Simulation summary

1. tetragonal Sr3Si4 (P4_2/mnm, no. 136): r2SCAN elastic stiffness constant C11 67.0 GPa, elastic stiffness constant C12 23.1 GPa, elastic stiffness constant C13 30.8 GPa, elastic stiffness constant C33 69.4 GPa, elastic stiffness constant C44 33.3 GPa, elastic stiffness constant C66 29.1 GPa
2. CaLa4P5 (Immm): r²SCAN+rVV10 average Bader charge of Ca 1.46 e, average Bader charge of La 1.70 e, average Bader charge of P -1.65 e
3. Mg5Ag (P-62m): r2SCAN ε″ (interband, 3 eV) 3.3, ε″ (interband, 5 eV) 0.77
4. trigonal Zn2Mn2Nb2O9 (P-3c1, no. 165): r²SCAN+U bulk modulus B 150 GPa
5. C5H5AuClOP (Fdd2): r²SCAN+rVV10 Vzz at the Cl nucleus 14.3 ×10²¹ V/m², Cl-site field-gradient asymmetry parameter 0.25, absolute value of eQV_zz/h at the chlorine nucleus 28.3 MHz, highest-frequency Cl NQR line 14.3 MHz
6. Mg2Be3(PO4)3(OH)·6H2O (P63): r2SCAN in-plane (ab) electron effective mass 0.52 m_e, me* along c 0.51 m_e
7. triclinic Sc3MoMn8 (P1, no. 1): r2SCAN bulk modulus B 72 GPa
8. orthorhombic Ta14WRu (Cmmm, no. 65): r2SCAN Drude plasma energy ħΩ_p 5.58 eV, RMS Fermi velocity 4.78 ×10⁵ m/s, bulk resistivity × electron mean free path 8.10 ×10⁻¹⁶ Ω m², plasma frequency along the direction where it is lowest 4.16 eV, largest intraband plasma frequency 6.97 eV, electrical resistivity times electron mean free path (ρ·λ) for transport along the best axis 5.28 ×10⁻¹⁶ Ω m²